DFT results

We ran r²SCAN+rVV10 on the reaction MoOCl3* + H2 → MoHOCl2* + HCl on amorphous SiO2 surface of 4.1 OH/nm² carrying the O-MoOCl3* product of the MoOCl4 step O-H* + MoOCl4 → O-MoOCl3* + HCl (1.45 nm² surface unit cell) (remark: one patch of a glass that a learned potential made; the slab has a lower form) and found that its Bader charge of the reacting Mo atom at the transition state is 2.57 e and its Bader charge of the reacting Cl atom at the transition state is -0.49 e.

We ran r²SCAN+rVV10 on the reaction MoO2Cl2 → MoOCl2* + O* at a full inhibitor layer of butylphosphonic acid (bound by BuPO3H2 → PC4H10O3* + ½ H2; 5.7 per nm²) on bare Ru(0001) surface (1.57 nm² surface unit cell) (remark: an inhibitor lifts off the surface, over an unknown barrier; includes a rearrangement of the surface; other bonds change too; the inhibitors move aside, over an unknown barrier; the reference layer relaxed to a lower form) and found that its Bader charge of the reacting Mo atom at the transition state is 2.08 e and its Bader charge of the reacting O atom at the transition state is -0.96 e.

When the reaction C3H7Si* → C3H7* + Si* at a full inhibitor layer of trichloro(propyl)silane (bound by Si(nPr)Cl3 → SiC3H7* + 3 Cl*; 2.0 per nm²) on bare Mo(110) surface (1.54 nm² surface unit cell) is calculated with r²SCAN+rVV10 (remark: other bonds change too), the Bader charge of the reacting Mo atom at the transition state is 0.20 e, the Bader charge of the reacting Si atom at the transition state is -0.02 e and the Bader charge of the reacting C atom at the transition state is -0.45 e.

When the reaction MoO2Cl2 → MoO2Cl* + Cl* at a full inhibitor layer of acetylacetone (enol) (bound by Hacac → C5H7O2* + ½ H2; 2.4 per nm²), less one molecule per cell, on bare Pt(111) surface (1.67 nm² surface unit cell) is calculated with r²SCAN+rVV10, the Bader charge of the reacting Mo atom at the transition state is 2.28 e and the Bader charge of the reacting Cl atom at the transition state is -0.43 e.

We ran r²SCAN+rVV10 on the reaction MoCl4* + H2 → MoHCl3* + HCl on AlN(0001), with NH2 on three in four of the top Al atoms and NH3 on the rest, carrying the product of N-H* + MoCl5 → N-MoCl4* + HCl (1.00 nm² cell) (remark: the polar slab has an unscreened field; the precursor's own reaction is doubtful) and found that its Bader charge of the reacting Mo atom at the transition state is 1.99 e and its Bader charge of the reacting Cl atom at the transition state is -0.73 e.

When the reaction MoO2Cl* + H2 → MoHOCl(OH)* on TiN(111), with a full layer of O in the places of the next N, and H on one O in three, carrying the product of O-H* + MoO2Cl2 → O-MoO2Cl* + HCl (0.93 nm² cell) is calculated with r²SCAN+rVV10 (remark: the reference surface relaxed to a lower form; the surface rearranged as it relaxed), the Bader charge of the reacting Mo atom at the transition state is 2.27 e and the Bader charge of the reacting O atom at the transition state is -1.16 e.

When the reaction MoCl5 → MoCl4* + Cl* at a full inhibitor layer of (dimethylamino)trimethylsilane (bound by SiMe3(NMe2) → SiC5H14N* + ½ H2; 2.0 per nm²) on bare Co(0001) (1.47 nm² cell) is calculated with r²SCAN+rVV10 (remark: an unconfirmed saddle; the inhibitors move aside, over an unknown barrier), the Bader charge of the reacting Mo atom at the transition state is 1.24 e and the Bader charge of the reacting Cl atom at the transition state is -0.59 e.

When the reaction MoO2Cl2 → MoOCl2* + O* (dissociative adsorption) on Ir(111) clean surface (surface cell area 1.02 nm²) is calculated with r²SCAN+rVV10, the Bader charge of the reacting Mo atom at the transition state is 1.94 e and the Bader charge of the reacting O atom at the transition state is -0.89 e.

When the reaction Mo(NtBu)2(NMe2)* + H2 → MoH(NtBu)(NHtBu)(NMe2)* on amorphous Al2O3 with 7.2 OH per nm², carrying the product of O-H* + Mo(NtBu)2(NMe2)2 → O-Mo(NtBu)2(NMe2)* + HNMe2 (2.22 nm² cell) is calculated with r²SCAN+rVV10 (remark: one patch of a glass that a learned potential made; the precursor's own reaction is doubtful; the slab has a lower form), the Bader charge of the reacting Mo atom at the transition state is 2.35 e and the Bader charge of the reacting N atom at the transition state is -1.08 e.

We ran r²SCAN+rVV10 on the reaction MoCl5 → MoCl4* + Cl* at a full inhibitor layer of butanethiol (bound by BuSH → C4H9* + S* + ½ H2; 2.7 per nm²), less one molecule per cell, on bare W(110) (1.48 nm² cell) (remark: an unconfirmed saddle) and found that its Bader charge of the reacting Mo atom at the transition state is 1.09 e and its Bader charge of the reacting Cl atom at the transition state is -0.62 e.

We ran r²SCAN+rVV10 on the ligand transfer O* + NbF5 → O-NbF4* + F*, which hands F to a top Mo atom (originally bonded to 6 O) on bare alpha-MoO3(010) (surface unit cell of 1.29 nm²) (remark: the slab may be too thin) and found that its Bader charge of the reacting Mo atom at the transition state is 2.89 e, its Bader charge of the reacting O atom at the transition state is -1.00 e, its Bader charge of the reacting Nb atom at the transition state is 3.05 e and its Bader charge of the reacting F atom at the transition state is -0.64 e.

When the reaction MoCl5 → MoCl4* + Cl* (dissociative adsorption) on Cu(111) clean surface (surface cell area 0.88 nm²) is calculated with r²SCAN+rVV10, the Bader charge of the reacting Mo atom at the transition state is 1.49 e and the Bader charge of the reacting Cl atom at the transition state is -0.55 e.

When the etch step HCl(g) → Cl (on 1 Mo) + H (on 2 Mo) (HCl splitting its H-Cl bond, starting over Mo and S) on monolayer MoS2, with one top S in 16 missing (surface unit cell of 1.40 nm²) is calculated with r²SCAN+rVV10, the Bader charge of the reacting Mo atom at the transition state is 1.25 e, the Bader charge of the reacting S atom at the transition state is -0.66 e, the Bader charge of the reacting Cl atom at the transition state is -0.46 e and the Bader charge of the reacting H atom at the transition state is -0.09 e.